DFT results

We ran GGA-PBEsol on Sr2BiTaO6 (strontium bismuth tantalum oxide) (space group Pmm2) (under 8 GPa) (remark: doubtful) and found that its hole mass (harmonic mean over directions) is 1.285 m_e.
When ZrSnSe4 (zirconium tin selenide) (space group P-3m1) (with the lattice vectors of VSnSe4) is calculated with PBE+D3(BJ), the density of states within about 0.2 eV of the Fermi level is 0.156 states/eV per atom.